DFT results

r²SCAN+SOC run on Li2AuGa [F-43m], r2SCAN structure finished: mean Fermi velocity vF = 11.0 ×10⁵ m/s
PBEsol run on polarite (Pd2PbBi), r2SCAN structure, axes b < a < c finished: mean Fermi velocity vF = 6.01 ×10⁵ m/s
r²SCAN+SOC run on La7Os4C9 [C2/m], r2SCAN structure, axes b < c < a finished: mean Fermi velocity vF = 1.80 ×10⁵ m/s
HSE06 run on InNbS2 [P-6m2], r2SCAN structure finished: mean Fermi velocity vF = 5.92 ×10⁵ m/s
r²SCAN+SOC run on Hf2PdSb3 [P-4m2], r2SCAN structure finished: mean Fermi velocity vF = 6.25 ×10⁵ m/s
HSE06 run on LaCoAl4 [Pmma], r2SCAN structure, axes b < c < a finished: mean Fermi velocity vF = 4.82 ×10⁵ m/s
PBEsol run on LiBi [P4/mmm], r2SCAN structure finished: mean Fermi velocity vF = 14.4 ×10⁵ m/s
PBEsol run on elemental thallium [Im-3m], r2SCAN structure (remark: the lattice has imaginary phonons at 295 K in one or more functionals) finished: mean Fermi velocity vF = 13.4 ×10⁵ m/s
PBEsol run on La4C5Cl2 [C2/m], r2SCAN structure, axes b < c < a finished: mean Fermi velocity vF = 4.36 ×10⁵ m/s
r²SCAN run on ScCu4Sn [F-43m], r2SCAN structure (remark: the lattice has imaginary phonons at 295 K in one or more functionals) finished: mean Fermi velocity vF = 4.15 ×10⁵ m/s
HSE06 run on Lu3Cu3Ga8 [Immm], r2SCAN structure, axes a < b < c finished: mean Fermi velocity vF = 5.97 ×10⁵ m/s
LAK run on NaPt3B [P6/mmm], r2SCAN structure finished: mean Fermi velocity vF = 8.15 ×10⁵ m/s